Simulation summary

r2SCAN+rVV10 predicts that LuLiCs2As2 (Ibam, no. 72) has an electron mass (along c) of 0.39 m_e, an electron mass (along a) of 0.57 m_e and an electron mass (along b) of 1.1 m_e.
DFT-r2SCAN gives K5Eu2Si4O13F (P21/m) an electron mass (along b) of 15 m_e.
r2SCAN+rVV10 gives Li2HgGeSe4 (I-42m) an electron mass (in the ab plane) of 0.16 m_e and an electron mass (along c) of 0.23 m_e.
DFT-r2SCAN predicts that Hf2PrLiN4 (Cmcm, no. 63) has an electron mass (along a) of 0.25 m_e, an electron mass (along c) of 0.48 m_e and an electron mass (along b) of 0.60 m_e.
r2SCAN+U gives Mn4SnO8 (C2/m) an electron mass (along b) of 1.0 m_e, an electron mass (at 18° from [101]) of 3.3 m_e and an electron mass (at 14° from [10−1]) of 24 m_e.
r2SCAN+U predicts that Ni2Mn3TiP6O24 (P1, no. 1) has an electron mass (along [1−10]) of 0.86 m_e and an electron mass (at 3° from [110]) of 0.91 m_e.
DFT-r2SCAN gives PuAcLi2O6 (R-3, no. 148) an electron mass (in the ab plane) of 12 m_e and an electron mass (along c) of 29 m_e.
DFT-r2SCAN predicts that Zr2PuMg3N6 (C2/m, no. 12) has an electron mass (along b) of 1.8 m_e, an electron mass (at 6° from the normal to the bc plane) of 2.1 m_e and an electron mass (at 6° from c) of 4.2 m_e.